Calculated properties

Task: estimate the rev-vdW-DF2 result for the reaction Co(CH3N(CH3)CH2CHN(CH3)CH3)Cl* → Co(CH3N(CH3)CH2CHN(CH3)CH3)* + Cl* on Co(0001) (remark: this method puts whole depositions too far uphill).
Answer: reaction energy at infinite separation of the adsorbed species -0.21 eV

Q: What does HSE give for Ca at the W position in 2H-tungsten disulphide (space group P63/mmc, No. 194)?
A: The minimum Ca–S interatomic distance in charge state 0 is 2.57 Å, the displacement of Ca from the lattice site in charge state 0 is 0.00 Å, the minimum Ca–S interatomic distance in charge state -1 is 2.56 Å and the displacement of Ca from the lattice site in charge state -1 is 0.02 Å.